* isolated neutral F–La diatomic system, lowest-energy state found, zero impact parameter, as a function of c.m. collision energy: scalar-relativistic ωB97M-V (remark: not checked against measurements; the basis may hold a barely bound electron too tightly) internuclear separation at closest approach for E = 3000 eV 0.3268 angstrom
* bare W(110), reaction Hf(NMe2)4 → Hf(NMe2)3* + NMe2* (Hf(NMe2)4 = tetrakis(dimethylamido)hafnium) at a full inhibitor layer of 1,3-dimethylimidazol-2-ylidene (bound by IMe → C5H7N2* + ½ H2; 3.4 per nm²), less one molecule per cell,, 1.48 nm² cell: r2SCAN+rVV10 Bader atomic charge of the W atom taking part in the reaction, at the transition state 0.07 e, Bader atomic charge of the Hf atom taking part in the reaction, at the transition state 2.34 e, Bader atomic charge of the N atom taking part in the reaction, at the transition state -1.20 e
* the gas-phase reaction SnMe3(NHMe) → SnHMe3 + HN=CH2: CCSD(T)//PBE0-D3(BJ) (remark: not checked against measurements) one-step enthalpy of the transition state relative to the reactants at 298 K 258.2 kJ mol⁻¹
* substitutional chlorine impurity (Cl_O) in amorphous In-Ga-Zn-O of composition In:Ga:Zn = 2:3:1, O site, d(O–Ga) = 1.88, 2.02 Å, d(O–Zn) = 2.12 Å and d(O–In) = 2.22 Å in the defect-free cell: HSE06 (relaxed in HSE06) (remark: a learned potential made the glass; not checked against measurements; one site in one model) V_O filling energy per ½Cl2 (charge 0 vacant, +1 occupied, ε_F at the CBM, negative if energy is released) -1.40 eV, V_O filling energy per ½Cl2 (charge +2 vacant, +1 occupied, ε_F at the CBM, negative if energy is released) -1.08 eV